At the r²SCAN+rVV10 level, Im-3m Nb(110) on R-3m Bi2Te2S(0001) (remark: this method failed a lab check: work of separation) shows a work of separation of 1.94 J/m².

At the r²SCAN+rVV10 level, hexagonal Ti(0001)/cubic InP(110) (remark: this method failed a lab check: work of separation) shows a work of separation of 2.79 J/m².

According to r²SCAN+rVV10, orthorhombic LaOS(111)/trigonal HfS₂(0001) has a work of separation of 0.536 J/m², a shortest distance across of 3.13 Å and an interface dipole of -1.87 eV.

At the r²SCAN+rVV10 level, fcc Ag(111)/rhombohedral RbLaS₂(101̄4), coincidence cell 2 shows a shortest distance across of 2.66 Å and an interface dipole of 1.64 eV.